Computed values

Within r²SCAN, an O atom (bonded to 4 Zn; 3.97 Å from the defect) at an O vacancy (charge +2; the missing O was bonded to 4 Zn; nearest metals Zn at 2.1 Å, Zn at 2.5 Å, Zn at 2.6 Å, Zn at 2.7 Å and Zn at 3.7 Å) in a-In-Zn-O (cation ratio In:Zn = 1:5) (remark: not checked against measurements; a learned potential made the glass; includes a lasting rearrangement of the glass; without the cell's charged background, about 0.2 eV higher per unit of positive charge; with the core hole its sign may differ) is found to have an initial-state O 1s binding-energy shift (relative to its element's mean in the defect-free film) of 0.38 eV and an initial-state O 1s binding-energy shift (relative to the same atom without the defect) of 0.50 eV.
An O atom (bonded to 2 In, 1 Ga and 1 Zn; 2.06 Å from the defect) at an O vacancy holding one H (charge -1; as H on metal; the missing O was bonded to 2 In, 1 Ga and 1 Zn; nearest metals In at 1.6 Å, In at 2.0 Å, Zn at 2.2 Å, Ga at 3.3 Å and Ga at 3.4 Å) in a-InGaZnO4 was studied in r²SCAN (remark: not checked against measurements; a learned potential made the glass; metals trap two of the electrons, and in HSE06 such forms are almost never as stable as charge +1; without the cell's charged background, about 0.2 eV higher per unit of positive charge; with the core hole its sign may differ), where its initial-state O 1s binding-energy shift (relative to its element's mean in the defect-free film) equals -0.01 eV and its initial-state O 1s binding-energy shift (relative to the same atom without the defect) equals -0.04 eV.
An O atom (bonded to 2 In and 1 Ga; 3.00 Å from the defect) at an O vacancy holding one H (charge +1; as H on metal; the missing O was bonded to 2 In and 1 Ga; nearest metals In at 2.0 Å, In at 2.2 Å, Ga at 2.9 Å, In at 3.3 Å and In at 3.9 Å) in amorphous In-Ga-Zn-O (In:Ga:Zn = 4:1:1) was studied in r²SCAN (remark: not checked against measurements; a learned potential made the glass; includes a lasting rearrangement of the glass; without the cell's charged background, about 0.2 eV higher per unit of positive charge; with the core hole its sign may differ), where its initial-state O 1s binding-energy shift (relative to its element's mean in the defect-free film) equals -0.11 eV and its initial-state O 1s binding-energy shift (relative to the same atom without the defect) equals -0.16 eV.
An O atom (bonded to 2 Ga and 1 Zn; to 2 Ga and 2 Zn without the defect; 3.86 Å from the defect) at an O vacancy holding one H (charge +1; as H on metal; the missing O was bonded to 1 In and 2 Zn; nearest metals Zn at 1.8 Å, In at 2.0 Å, Zn at 3.0 Å, Zn at 3.1 Å and Ga at 3.1 Å) in amorphous In-Ga-Zn-O (In:Ga:Zn = 1:1:4) was studied in r²SCAN (remark: not checked against measurements; a learned potential made the glass; without the cell's charged background, about 0.2 eV higher per unit of positive charge; with the core hole its sign may differ), where its initial-state O 1s binding-energy shift (relative to its element's mean in the defect-free film) equals 0.42 eV and its initial-state O 1s binding-energy shift (relative to the same atom without the defect) equals -0.28 eV.